DFT results

At the DFT (PBEsol) level, ZnCu2SiTe3S (Pc) shows a V/N of 23.6 Å³ per atom.
At the PET-OMAD-S (machine-learned potential) level, the yttrium germanide YGe (F-43m, no. 216) shows an E_f of 0.14 eV per atom.
At the DFT (PBEsol) level, the Pd-In compound Pd3In2 (Fddd, no. 70) shows a V/N of 17.1 Å³ per atom.
At the rVV10 level, C2H6N10O2 (P-1, no. 2) (remark: doubtful) shows a hole conductivity effective mass (directional harmonic mean) of 3.746 mₑ.
At the mBEEF level, DyCuOSe (P4/nmm) (-0.75% biaxial strain in the (100) plane) shows an electronic DOS in a window of about ±0.2 eV centered on the Fermi energy of 0.683 states/eV per atom, a spin polarisation in the vicinity of the Fermi level of -82.32 % and a highest spin moment of any atom of 4.574 μ_B.
According to MACE-MPA-0 (machine-learned potential), the zirconium niobium germanide ZrNbGe (P4/nmm, no. 129) has a polycrystalline shear modulus in the Voigt-Reuss-Hill approximation of 61.91 GPa, a Young's modulus (Voigt–Reuss–Hill average) of 164.0 GPa, an elastic stiffness c11 of 208.0 GPa, an elastic stiffness c12 of 187.3 GPa, an elastic stiffness c13 of 86.41 GPa and an elastic stiffness c33 of 269.0 GPa.
According to HSE06 hybrid DFT, Pb2Hg4SSe5 (P3m1, no. 156) has an absorption edge at α = 10 μm⁻¹ of 1.969 eV, a spectral reflectance at 589 nm of 29.82 %, a RI at 589 nm of 3.268, an extinction coefficient κ (λ = 589 nm) of 0.641, a RI at 193 nm of 1.856 and an extinction coefficient κ (λ = 193 nm) of 1.418.
According to PBEsol+DMFT, Mn4Fe2AlGa (Pmmm) has a maximum long-time d-shell magnetic moment in the paramagnetic phase of 1.991 μ_B and a highest instantaneous on-site magnetic moment of the d electrons of 2.691 μ_B.
According to HSE06 hybrid DFT, the barium palladium sulfide BaPdS2 (Cmcm, no. 63) (-3% equibiaxial strain in (001), other strain components zero) (remark: doubtful) has a hole conductivity effective mass (directional harmonic mean) of 1.399 mₑ.
According to HSE06+D3, SiF4 (C2/c) (+2% biaxial strain in the (001) plane) has a longest F bond length in the first coordination shell of 1.565 Å and a strain component in the direction normal to (001) of -1.355 %.
According to HSE06+D3(BJ), HgI2 (R-3m) has a calculated energy gap of 1.95 eV. Measurements on HgI2 (tetragonal, P42/nmc) find a band gap of 2.13 eV (300 K, direct).
According to optPBE-vdW, the Co-Ni-Pd compound CoNi2Pd2 (I4/mmm, no. 139) has a V/N of 12.9 Å³ per atom.
At the r2SCAN meta-GGA level, the indium tin bismuth antimonide In4Sn4Bi3Sb (P-43m, no. 215) (P = 1.5 GPa) shows a V/N of 32.1 Å³ per atom.
At the PBEsol+DMFT level, the iron aluminum oxide FeAlO4 (P2_1/c, no. 14) (remark: not the ground state) shows a maximum long-time d-shell magnetic moment in the paramagnetic phase of 2.825 μ_B and a highest instantaneous on-site magnetic moment of the d electrons of 3.092 μ_B.
At the SCAN level, TaTi4S7Se3 (P3m1, no. 156) shows an electronic DOS in a window of about ±0.4 eV centered on the Fermi energy of 0.326 states/eV per atom.
At the DFT (PBEsol) level, LaCu2BiO2Se2 (P4mm, no. 99) shows a calculated energy gap of 0.26 eV.
At the DFT-LDA level, the lead magnesium sulfide PbMg2S3 (P3m1, no. 156) shows a V/N of 25.0 Å³ per atom.
According to DFT (PBEsol), the Zr-Mo-Mn compound ZrMo2Mn (F-43m, no. 216) has an electronic DOS in a window of about ±0.2 eV centered on the Fermi energy of 0.780 states/eV per atom and an average Fermi velocity of 4.052 10⁵ m/s.
At the SevenNet-l3i5 (machine-learned potential) level, the barium gallium tantalum oxide Ba2GaTaO6 (Fm-3m, no. 225) shows a V/N of 13.6 Å³ per atom.
At the r2SCAN meta-GGA level, monoclinic InTaO4 (biaxial ε∥ = +1%, (010) plane) shows a longest In bond length in the first coordination shell of 2.230 Å and a strain component in the direction normal to (010) of -1.018 %.
At the PET-MAD-S 1.6 (machine-learned potential) level, B2PSb (P3m1, no. 156) shows an elastic stiffness c44 of 87.37 GPa, a Voigt-Reuss-Hill Poisson ratio ν_VRH of 0.191, a HV (empirical estimate) of 15.99 GPa, a vL (polycrystal) of 7.525 km/s, a transverse elastic wave velocity in the polycrystal of 4.652 km/s and a θD from elastic constants of 622.2 K.
At the r2SCAN meta-GGA level, Cu3Se2 (R32) (at 12 GPa) shows a lattice parameter a of 6.050 Å, a c of 7.086 Å, a theoretical density of 7.731 g/cm^3, a ⟨dNN⟩ of 2.377 Å, a shortest Cu nearest-neighbour distance of 2.377 Å and a longest Cu bond length in the first coordination shell of 2.552 Å. Measurements on Cu3Se2 (umangite, P-421m) at ambient pressure find a density of 6.59 g/cm³ (calculated from unit cell, X-ray cell).
According to DFT (PBEsol), Pb4CuSe2Te3 (I4mm) has a calculated energy gap of 0.00 eV.
At the DFT (PBEsol) level, Al4P3Bi (I-42m) (on the lattice of Ga4P3Bi) shows a B0 of 77 GPa.